Calculated properties

At the r²SCAN level, a (010) thin film of FeCo2B (about 10 Å thick, with Pd for the outermost Co) shows a work function φ of 4.40 eV.

According to GGA-PBEsol, the (110) face of tetragonal NbIr4Al5 (space group P4/mmm) (6.3 Å film) has a work function φ of 4.87 eV.

At the r2SCAN+rVV10 level, the (010) face of orthorhombic SiC (space group Amm2) (12.6 Å film) shows a work function φ of 4.40 eV. Experiment gives SiC (phase not stated) a work function of 3.5 eV (apparent (Richardson) work function, thermionic emission).

According to GGA-PBEsol, the (10-11) face of hexagonal BaFe2H6 (space group P6/mmm) (12.3 Å film) has a work function φ of 3.57 eV.

At the r²SCAN level, the (001) surface of MgV5Ru6 (space group Immm) (6.3 Å film) shows a work function φ of 4.91 eV.

At the r2SCAN+SOC level, the (110) face of tetragonal MgHfZrPd (space group P4mm) (9.2 Å film) shows a work function φ of 3.89 eV.

According to r2SCAN+rVV10, a Si atom occupying a P lattice site in a sheet of P2WO8 (1 in 6) (remark: doubtful: the cell isn't fully relaxed) has a work function φ of 9.89 eV.

According to r²SCAN, a (001) thin film of MgPd2As (about 8 Å thick (on the ordered crystal's own axes), with Zn for the outermost Mg) has a work function φ of 4.92 eV.

According to r²SCAN, the (10-10) face of hexagonal BaCrS3 (space group P6_3/mmc) (22.8 Å film) has a work function φ of 4.31 eV.

At the r2SCAN+SOC level, the (100) face of tetragonal InSnBi (space group I4mm) (7.2 Å film) shows a work function φ of 3.92 eV.

At the HSE level, the (010) face of monoclinic Ca2Cu2Sn (space group C2/c) (11.2 Å film) shows a work function φ of 3.20 eV.

According to rev-vdW-DF2, the (11-20) face of Hf2PbC MAX phase (8.3 Å film) has a work function φ of 3.88 eV.